DFT results

- MgPt4AgSb in P4/mmm: PBEsol K0 173 GPa
- cubic tungsten zinc sulfide W₂ZnS₄ in Fd3̄m: HSE06 K0 125 GPa
- tetragonal NbAu₂Zn₃ intermetallic in P4/mmm: PET-OMat-S (machine-learned potential) K0 122 GPa
- monoclinic Mg₂Hf₂AsP₃ in Pm: PET-OMat-S (machine-learned potential) K0 86 GPa
- tetragonal MoAuZn intermetallic in P4mm: PET-OMAD-S (machine-learned potential) K0 174 GPa
- BeCuAgSnTe4 in I-4: PET-OMat-S (machine-learned potential) K0 45 GPa
- hexagonal Zr₄InN₂S in P6̄m2: SevenNet-0 (machine-learned potential) K0 142 GPa
- Hg3S2Se in P31m: Stillinger-Weber (force field) K0 62 GPa